r2SCAN+rVV10 predicts that a neutral nickel vacancy (V<sub>Ni</sub>) in Mg<sub>2</sub>NiAl<sub>3</sub> intermetallic [P6<sub>3</sub>/mmc] (36-atom supercell, referenced to the pure elements) (remark: doubtful: it includes the strain energy of another functional's geometry) has a formation energy E<sub>f</sub> of 2.39 eV.